| compound | space group | system | method | result |
|---|---|---|---|---|
| SrScCuTe3 | P21/m | (010) surface, 4.2 Å film | DFT-HSE06 | mean NN distance 2.742 Å; slab thickness d between the centres of the outermost atoms 3.542 Å; minimum atomic pair distance r_min 2.522 Å |
| Au2LaZn2 | I4/mmm | - | PET-MAD-S 1.6 (machine-learned potential) | lowest ω_opt(Γ) (< 0 if imaginary) 54.56 1/cm |